[rev-vdW-DF2] α-cristobalite SiO2(101) with 4.9 single silanols per nm², band of the torsion of OH bonded to Si (mixed with the bend of OH bonded to Hf and Zr; one mode per cell) at the reacting site after the step Zr-O-H* + HfCl4 → Zr-O-HfCl3* + HCl (earlier: ZrCl4 binds at O-H and loses Cl as HCl, then H2O replaces the grafted group's Cl with OH, releasing HCl (three times)), 1.6 nm² cell (remark: such values missed their lab check in r2SCAN+rVV10; the product may have lower forms; less sure, as it couples to atoms that were held): harmonic wavenumber = 503 cm-1
[DFT (r2SCAN)] wurtzite GaN, phosphorus–nitrogen complex (P_{N}–N_{i}), charge +1, C1 symmetry, local vibrational mode: the 4th highest of 6 found about its light atoms, mostly of atoms other than the defect's P and N, in a phonon gap (remark: its lab check passed, but had no case like this): harmonic wavenumber = 516 cm-1, harmonic wavenumber (¹⁵N in place of ¹⁴N at an N 1.78 Å from the defect's P) = 507 cm-1
[r²SCAN+rVV10] Si(110) covered with hydrogen except at the reacting site, band of the rock of GeH3 bonded to Ge (2 modes per cell) at the reacting site after the step GeH4(g) → GeH3* + H* (at two bonded surface atoms (bare Ge and bare Ge)), in-plane cell area of 1.3 nm² (remark: the product may have lower forms): harmonic wavenumber (intensity-weighted mean) = 472 cm-1, harmonic wavenumber with D in place of H = 345 cm-1
[PBEsol at r²SCAN's lattice] cubic Y2O3 (space group Ia-3), Hf on Y's site next to Si on Y's site, charge 0, C1 symmetry, local vibrational mode: the highest of 3 (remark: its lab check passed, but had no case like this): harmonic wavenumber = 723 cm-1
[r²SCAN+rVV10] a-InGaZnO4 with 6.9 surface OH sites per nm², band of the rock of SiH2 bonded to two O (mixed with the skeletal bend at SiH2 bonded to two O; one mode per cell) at the reacting site after the step O-H* + O-SiH3* → (O)2SiH2* + H2 (earlier: SiH3(NiPr2) binds at O-H and loses NiPr2 as HNiPr2), in-plane cell area of 1.2 nm² (remark: such values missed their lab check in r2SCAN+rVV10; one small patch, and a learned potential made the glass; the product may have lower forms): harmonic wavenumber = 692 cm-1
[r²SCAN+rVV10] β-Si3N4(0001) with 6.0 NH2 and 6.0 NH per nm², band of the rock of NH2 bonded to Si (one mode per cell) at the reacting site after the step N-H* + N-HfCl3* → (N)2HfCl2* + HCl (earlier: HfCl4 binds at N-H and loses Cl as HCl), 1.5 nm² cell (remark: such values missed their lab check in r2SCAN+rVV10; the product may have lower forms): harmonic wavenumber = 844 cm-1, harmonic wavenumber with D in place of H = 695 cm-1
[r²SCAN+rVV10] Ir(111) + 1/4 ML O (fcc hollows, 2×2), band of the skeletal bend at C bonded to three C and Pt (the higher in wavenumber of 2 such; 2 modes per cell) at the reacting site after the step Pt(MeCp)Me3 → C9H15Pt* + H* (Pt(MeCp)Me3 dissociates at a C-H bond of the ring's methyl), in-plane cell area of 1.0 nm² (remark: such values missed their lab check in r2SCAN+rVV10; the product may have lower forms): harmonic wavenumber (intensity-weighted mean) = 653 cm-1
[r²SCAN+rVV10] uncovered (0001) face of ruthenium, band of the Ru-C stretch of C bonded to O and Ru (one mode per cell) at the reacting site after the step W(CO)6 → W(CO)5* + CO*, in-plane cell area of 1.0 nm² (remark: such values missed their lab check in r2SCAN+rVV10; the product may have lower forms): harmonic wavenumber = 489 cm-1
[rev-vdW-DF2] bare hexagonal La2O3(0001), band of the rock of CH3 bonded to N (the 2nd highest in wavenumber of 4 such; 2 modes per cell) at the reacting site after the step SiMe3(NMe2) → SiMe3* + NMe2*, 1.2 nm² cell (remark: such values missed their lab check in r2SCAN+rVV10; the product may have lower forms): harmonic wavenumber (intensity-weighted mean) = 1104 cm-1
[HSE06 at r²SCAN's lattice] HfO2 (space group #29), magnesium–silicon complex (Mg_{Hf}–Si_{Hf}), charge -3, C1 symmetry, local vibrational mode: the highest of 2, mainly a stretch of O-Si (remark: its lab check passed, but had no case like this): harmonic wavenumber = 848 cm-1
[DFT-PBEsol] bare Mo(110), band of the antisymmetric deformation of CH3 bonded to O (2 modes per cell) at the reacting site before the step OMe* → H2C=O* + H* (earlier: OMe is adsorbed alone), 1.1 nm² cell (remark: such values missed their lab check in r2SCAN+rVV10): harmonic wavenumber (intensity-weighted mean) = 1402 cm-1
[DFT (r2SCAN)] wurtzite AlN (space group P63mc), O on N's site next to O on N's site, charge -2, C1 symmetry, local vibrational mode: the only one, mainly a stretch of Al-O (remark: may lie within the host's longitudinal optical band): harmonic wavenumber = 947 cm-1, harmonic wavenumber (¹⁸O in place of ¹⁶O at both of the defect's O) = 927 cm-1, harmonic wavenumber (¹⁵N in place of ¹⁴N at a nearby N) = 938 cm-1
[hybrid DFT (HSE06)] diamond-cubic Ge (space group #227), carbon–nitrogen complex (C_{Ge}–N_{Ge}), at the measured lattice, charge -1, C3v symmetry, local vibrational mode: the 3rd highest of 3, shared by the defect's N and C (remark: the cell may be too small): harmonic wavenumber (64-site cell, one k-point) = 325 cm-1